Simulation summary

HfO2 in Pca21, Sc on Hf's site by r2SCAN => (0/-1) defect level above the top of the valence band 0.07 eV